Calculated properties

cubic Zn2AuTi in F-43m by vdW-DF (remark: without LO-TO splitting) → highest optical phonon frequency at Γ 212 1/cm
Ba2La2Cu2S4TeSe in Amm2 by PBEsol+D3 (remark: doubtful: the cell and its end members may not have kept one structure) → mixing energy relative to BaLaCuS2Se and BaLaCuS2Te in the Cmcm structure 5.026 meV atom⁻¹
rhombohedral ordered Cs0.5K0.5Br in R-3m by HSE12 → bulk modulus B0 12 GPa
hexagonal Cu2Nb in P6/mmm by HSE → cell volume per atom 13.6 Å^3/atom
orthorhombic ordered MgS0.6Se0.2Te0.2 in Imm2 by vdW-DF-cx → calculated Eg^dir 1.955 eV
cubic BiPtEr in F-43m, -1% biaxial strain in the (001) plane by CHGNet 0.3.0 (machine-learned potential) → strain energy 0.993 meV atom⁻¹, average in-plane stress (tensile positive) -0.639 GPa
Y2PdTe in R3m by r²SCAN → basal-plane ρλ 38.32 10⁻¹⁶ Ω m², ρ0 × λ (∥ c) 53.62 10⁻¹⁶ Ω m²
cubic Rh4LaMg in F-43m by TM → electronic density of states near the Fermi level (within about 0.2 eV) 0.956 states/eV per atom
SrYCuSe3 in Cmcm by HSE → calculated Eg^dir 2.187 eV
monoclinic SnSr2Te3 in C2/m by MACE-MPA-0 (machine-learned potential) → cell volume per atom 36.5 Å^3/atom
trigonal Ni2ZrAs2 in P-3m1 by PET-OMat-S (machine-learned potential) → elastic stiffness coefficient c44 19.84 GPa, ν_VRH 0.393, vL (polycrystal) 4.907 km s⁻¹, transverse acoustic velocity vT in polycrystalline form 2.063 km s⁻¹, Debye characteristic temperature from elastic data 273.8 K
CaAu3Si in I4mm by r2SCAN+SOC → electronic density of states near the Fermi level (within about 0.2 eV) 0.346 states/eV per atom